{"compound": "Y6Al3O", "space_group": "Cmc2_1", "method": "r²SCAN", "remark": "the magnetic order is undecided", "largest site-resolved magnetic moment [μ_B]": 0.07, "magnetization [T]": 0.03, "absolute spin polarisation at the Fermi level [%]": 9}